| Crystal | Space group | Case | Method | Remark | Result |
|---|---|---|---|---|---|
| amorphous InZnO_x (In/Zn = 5/1) | - | Zn atom (neighbours O at 2.03, 2.09, 2.10 and 2.15 Å; H at 1.76 Å; nearest metal Zn at 2.79 Å; 1.76 Å from the defect) at interstitial H (charge -1; as H on metal; nearest metals Zn at 1.8 Å, In at 2.0 Å, In at 3.3 Å, In at 3.3 Å and In at 3.4 Å) | DFT (r2SCAN) | such values missed their lab check; a learned potential made the glass; usually not the lowest form at this charge | QCC C_Q for Zn-67 12.0 MHz; electric-field-gradient (EFG) asymmetry η 0.08 |
| the reaction RuCl* → Ru* + Cl* on Al/Ru-terminated RuAl(110) | - | - | rev-vdW-DF2 | this method puts whole depositions too far uphill | reaction energy relative to isolated adsorbed species, without coadsorbate interactions 0.26 eV |
| gaseous Pt(CO)3(py) | - | name: tricarbonyl(pyridine)platinum | ωB97M-V//ωB97X-D3(BJ) | - | ΔE_relax (cation, neutral geometry → cation geometry) -1.18 eV |
| reaction H₂* → 2 H* on Al-terminated Al₃Ta(110) precovered with 6.5 I per nm² | - | 1.4 nm² cell | r²SCAN+rVV10//rev-vdW-DF2 | the same calculation in rev-vdW-DF2 missed its lab check on clean surfaces' barriers; the surface itself rearranges; the layer rearranges into a lower form than its reference; the layer has a lower arrangement that the search missed; the layer rearranges into a higher form than its reference, and a lower one may exist; the saddle is mainly another motion than the bond's breaking | Ea,rev (from separately adsorbed products) 1.30 eV |
| inward diffusion of B at the Cu(100) surface | - | 1.7 B atoms/nm², from its most stable site up to 2.15 Å deep to that 2.15 to 4.3 Å deep | RPBE on rescaled rev-vdW-DF2 geometries | not checked against measurements; a host atom moved far off its site; metastable, as a structure with a displaced host atom lies lower; a whole plane shifted sideways, so it may depend on the slab's size | overall activation barrier Ea (not ZPE-corrected) 0.77 eV |
| bare (111)-oriented palladium surface | - | ordered monolayer of the amine C8H19N (R-NH2 → RNH2*, R = octyl), 4.36 molecules per nm², 2 per cell | rev-vdW-DF2 | r2SCAN+rVV10's magnetism here may be an artefact | number of gauche defects in the tails 0 per cell; average number of bonds formed with the substrate 1 per molecule; average N–Pd bond length (molecule–surface) 2.18 Å |
| unsupported (111) nanosheet comprising 6 cationic layers of orthorhombic Pca21-HfO₂ | - | polar axis c, 1×2 cell, with 2 × (OH⁻ added on the positive face and H⁺ added on the negative face), doped with 2 Y for Hf and 1 O vacancy per 90 Å² cell, dopants in the outermost cation layer at the polarization's positive face | r²SCAN+rVV10 | this method missed its lab check | Y seg. energy vs. mid-slab position (favourable when negative) -1.748 eV per Y |
| single interstitial Li atom in a-Ta₄N | - | relaxed from the largest voids, mean over sites | DFT (r2SCAN) | a learned potential made the glass | Bader effective charge of Li at its stable site, positive for electron loss 0.80 e; atomic volume of Li at its relaxed site from Bader analysis 2.7 Å³; Li magmom, relaxed site 0 μ_B; first-neighbour distance of the Li atom at its local energy minimum 2.18 Å |
| amorphous oxide with a metal composition of In:Ga:Zn = 2:3:1 | - | O atom (bonded to 3 Ga; to 3 Ga and 1 Zn without the defect; 2.23 Å from the defect) at an O vacancy (charge 0; the missing O was bonded to 3 In and 1 Ga; nearest metals In at 1.7 Å, In at 2.3 Å, Ga at 2.5 Å, Ga at 2.8 Å and In at 2.8 Å) | DFT (r2SCAN) | not checked against measurements; a learned potential made the glass; with the core hole its sign may differ | initial-state contribution to the O 1s binding energy shift from the average over O atoms in the defect-free film 0.75 eV; initial-state ΔBE(O 1s) vs. the same atom without the defect 0.43 eV |
| VC | Fm3̄m | bound F–vacancy pair, with the vacancy on the V site,, F next to 5 V and 10 C, host C displaced off the lattice sites, including the vacancy's formation, F taken from F2 gas, removed V referred to the pure element | DFT (r2SCAN) | not checked against measurements; run without spin, though r2SCAN would give the crystal moments | solution energy without ZPE correction 0.92 eV; E_sol (with ZPE) 0.94 eV |
| silicon-rich amorphous SiN:H containing 13 at.% hydrogen (modeled as Si₅₂N₅₆H₁₆) | - | reaction Si-H + H2 → Si-H + H2 of one molecule with one Si-H bond, mean over 3 typical bonds | rev-vdW-DF2 on r²SCAN+rVV10 geometries | barely checked against measurements; the glass is a bond-switching model; probably about 0.2 eV too low, to judge by coupled cluster on molecules | barrier height ΔE‡ relative to the infinitely separated molecule and glass 2.55 eV; activation barrier ΔE‡ referenced to the molecule's most stable precursor state at the bond 2.39 eV |
| supported Co_4 cluster on NH₂- and NH-covered β-Si₃N₄(101̄0) (4.5 and 4.5 per nm², respectively) | - | lowest form found, unreacted with the surface | rev-vdW-DF2 | the same calculation in r2SCAN+rVV10 missed its lab check; may include a change of the surface itself; the flat form isn't level | energy released per atom when isolated adatoms aggregate into the cluster (positive if exothermic) 1.75 eV; E_f/atom, referenced to the bulk metal 2.25 eV; per-atom atomization energy of the supported cluster, to free atoms and the bare surface 2.92 eV; reaction energy for dissociation into adsorbed fragments of 2 and 2 atoms 2.66 eV |